Simulation summary

## TaVMoC$_{2}$ in R3m
MACE-MPA-0 (machine-learned potential) results
elastic modulus C$_{44}$: 147.3 GPa
Hill-averaged Poisson ratio: 0.293
v$_{L}$ (polycrystal): 7.236 km/s
speed of sound (shear waves, polycrystal): 3.913 km/s
θ$_{D}$ from elastic constants: 576.0 K

## Cs2PdSe2 in Pbam
HISS results
V/N: 32.5 Å³/atom

## K$_{3}$H$_{2}$F (100) surface in Immm, 7.7 Å film
r2SCAN+rVV10 results
ionization energy: 3.65 eV

## Sc$_{2}$RuZn$_{4}$ (100) surface in P4/nmm, 13.4 Å film
HISS results
remark: doubtful: it includes the strain energy of another functional's geometry
surface energy σ: 1.53 J m⁻²

## Li$_{2}$SnF$_{6}$ in P321
r2SCAN+D3(BJ) results
average electron effective mass: 0.77 m_e

## Co2DySi2 in I4/mmm
r2SCAN results
net magnetic moment μ: 0.98 Bohr magnetons per atom

## IrNiSi4 in R-3m
PBEsol results
V/N: 14.2 Å³/atom

## HfZr$_{4}$CN$_{4}$ (010) surface in Imm2, 9.1 Å film
HSE03 results
mean density of states in a window of roughly ±0.2 eV centred on E$_{F}$: 0.273 states/eV per atom

## LaNi$_{6}$Si$_{4}$ in P$\bar{6}$m2, H$_{i}$[0] center, 33-atom cell
HISS results
mean density of states in a window of roughly ±0.4 eV centred on E$_{F}$: 0.389 states/eV per atom

## cubic InCu4Tb in F-43m, #216, Ag_Cu center, 1 in 16
SevenNet-l3i5 (machine-learned potential) results
substitution energy E$_{sub}$: 0.26 eV

## Hf2MoGa5 in I4/mmm, neutral Ga vacancy (next to 6 Ga, 4 Hf and 2 Mo), 32-atom cell, from the pure elements
HSE06 results
remark: doubtful: it includes the strain energy of another functional's geometry
formation enthalpy: 1.69 eV

## W$_{2}$V$_{2}$S$_{7}$Se in P3m1
PBEsol+DMFT results
highest long-lived on-site d-electron moment in the paramagnetic (PM) phase: 0.563 Bohr magnetons
maximum equal-time d-shell moment: 1.862 Bohr magnetons

## Ta$_{2}$MoS$_{5}$Se, V$_{Se}$[0] center in a sheet, 36-atom cell
HSE06 results
mean density of states in a window of roughly ±0.4 eV centred on E$_{F}$: 0.338 states/eV per atom

## Ag2In in Cmcm
LDA results
calculated energy band gap: 0.00 eV

## Rb$_{2}$ReI$_{6}$ (111) surface in Fm$\bar{3}$m, 13.0 Å film
r2SCAN results
remark: not the ground state
E$_{vac}$ − E$_{CBM}$: 4.23 eV

## CdIn$_{2}$GeAs$_{4}$ (100) surface in I$\bar{4}$2m, 9.0 Å film
r2SCAN results
surface energy σ: 0.94 J m⁻²

## NpPd$_{2}$Si$_{2}$ in I4/mmm
PBEsol results
remark: not the ground state
net magnetic moment μ: 0.74 Bohr magnetons per atom

## Y$_{2}$Sc$_{2}$CSb$_{2}$ in I4/mmm, V$_{Y}$[0] center, 35-atom cell
r2SCAN results
greatest distance moved by any host atom: 0.204 Å

## NiAg$_{3}$In$_{6}$ in P3m1, V$_{In}$[0] center (next to 5 Ag and 6 In), 30-atom cell, from the pure elements
PBEsol results
remark: doubtful
formation enthalpy: 0.54 eV

## Mo2SeTe3 in C2/m
HSE06 results
calculated energy band gap: 1.10 eV

## Ba$_{2}$CuAu$_{3}$P$_{8}$ in C2
HSE06 results
calculated energy band gap: 0.66 eV

## TiRu$_{6}$Al$_{5}$ in I4/mmm, V$_{Al}$[0] center (site 1 of 3), 24-atom cell
r2SCAN results
mean density of states in a window of roughly ±0.4 eV centred on E$_{F}$: 0.817 states/eV per atom

## Mg$_{4}$HfSnO$_{8}$ in F$\bar{4}$3m, V$_{O}$[0] center (next to 3 Mg and 1 Sn), 28-atom cell
DD-r2SCANH results
calculated largest spacing between adjacent energy levels near the Fermi level: 4.159 eV
calculated E$_{LUMO}$ − E$_{HOMO}$: 4.159 eV

## In2AlAs3 in P-3m1, (10-10) surface, 16.9 Å film
MS1 results
remark: doubtful: it includes the strain energy of another functional's geometry
surface energy σ: 0.57 J m⁻²

## CoPdZnO$_{4}$ in Imma, Cd$_{Zn}$ center, 1 in 4
r2SCAN results
unit-cell parameter a: 5.768 Å
lattice constant b: 5.874 Å
c lattice constant: 8.871 Å
doped-site bond distance d$_{avg}$, averaged over the 4 nearest neighbours: 2.132 Å
relative change in mean atomic volume: 2.627 %

## Sc6ZnCd4Si in Amm2
HSE06 results
ΔH$_{f}$: -0.38 eV atom⁻¹

## PtSi, (100) slab, about 8 Å thick, with Ge for the outermost Si
r2SCAN results
mean density of states in a window of roughly ±0.2 eV centred on E$_{F}$: 0.394 states/eV per atom

## Pt$_{2}$Cu$_{3}$ in P4$_{2}$/m
HSE06 results
mean density of states in a window of roughly ±0.2 eV centred on E$_{F}$: 0.321 states/eV per atom

## TaRh$_{2}$Zn in I4/mmm
HSE06 results
mean density of states in a window of roughly ±0.4 eV centred on E$_{F}$: 0.246 states/eV per atom

## Cs2CuAuBr6 in I4/mmm, (100) surface, 15.1 Å film
r2SCAN results
calculated smallest direct gap: 0.741 eV

## CoAg (11$\bar{2}$0) surface in P3m1, 6.7 Å film
PBEsol results
E$_{vac}$ − E$_{F}$: 4.37 eV

## Ga$_{4}$GeSb$_{2}$Te in I$\bar{4}$2m
rev-vdW-DF2 results
calculated E$_{LUMO}$ − E$_{HOMO}$: 0.000 eV